1. F_O defect in melt-quenched amorphous InGaZnO4 (quench rate: 3 K/ps), O site coordinated by one Ga (1.85 Å), one Zn (1.96 Å) and two In (2.16, 2.38 Å) in the pristine host, Fermi level at CBM, relative to ½F2 and ½O2: HSE06 (relaxed in HSE06) (remark: a learned potential made the glass; not checked against measurements; one site in one model) formation energy in charge state +1 0.00 eV
2. CCCHCHCHCC on the (10-15) surface of ruthenium: RPBE//rev-vdW-DF2 (remark: the same calculation in rev-vdW-DF2 missed its lab check) formation energy with CH4(g) and H2(g) as reference states 8.84 eV
3. CHC(ads) on CO-precovered Rh(111) with a CO areal density of 4.0 × 10^14 cm⁻², surface cell area 1.01 nm²: r2SCAN+rVV10//rev-vdW-DF2 (remark: the same calculation in rev-vdW-DF2 missed its lab check on clean surfaces; the slab's lower magnetic state isn't used) formation energy with CH4(g) and H2(g) as reference states 2.66 eV, adsorption energy relative to that on the clean surface (positive = destabilized) 0.09 eV
4. SiHI2 adsorbed on Si-terminated CoSi2(111) precovered with 4.0 (Cp) per nm², surface cell area 1.49 nm²: RPBE//rev-vdW-DF2 (remark: the same calculation in rev-vdW-DF2 missed its lab check on clean surfaces; the layer rearranges into a higher form than its reference, and a lower one may exist) E_f [HI(g)/SiH4(g)/H2(g) reference] 0.82 eV
5. cyclo[C(CH2CH3)(O)CHCHCHCHCH]* on Mo(110): optB88-vdW//rev-vdW-DF2 (remark: the same calculation in rev-vdW-DF2 missed its lab check) E_f [CH4(g)/H2O(g)/H2(g) reference] 4.88 eV
6. CH2CHCH2(ads) on CH3C-precovered Ir(111) with a CH3C areal density of 3.7 × 10^14 cm⁻², surface cell area 1.61 nm²: RPBE//rev-vdW-DF2 (remark: the same calculation in rev-vdW-DF2 missed its lab check on clean surfaces) formation energy with CH4(g) and H2(g) as reference states 3.33 eV
7. SiIOC(CH3)(CHC(CH3)(O)) adsorbed on Co/Si-terminated CoSi(100): r2SCAN+rVV10//rev-vdW-DF2 (remark: the same calculation in rev-vdW-DF2 missed its lab check; close to its periodic image, so may depend on the cell's size; the slab's lower magnetic state isn't used) ΔE_form against gas-phase CH4, H2O, SiH4, HI and H2 1.65 eV